At the DFT-PBE level, C_N in HfTiBN (No. 160) (14.3% C-doped) shows a mean density of states in a window of roughly ±0.4 eV centred on EF of 0.257 states/eV per atom.

According to PBE+D3(BJ), Br_S (site 3 of 4) in NbW3S8 (No. 25) (1 of 16 replaced) (remark: doubtful) has a mean density of states in a window of roughly ±0.4 eV centred on EF of 0.144 states/eV per atom.